Calculations on BaCuZnPTe in Pnma with HSE06+D3 yield a net spin moment of 0.00 μB per atom. Calculations on Ti3WC4 in P63/mmc with DFT-PBEsol yield an atomic volume of 9.9 Å3/atom. Calculations on Rb2Sr2Nb3O10 in I4/mmm with r2SCAN+rVV10 yield a K0 of 113 GPa. With DFT-r2SCAN, we obtain for Ru3IrHTe8 in P-1 (without spin polarization) an atomic volume of 21.1 Å3/atom.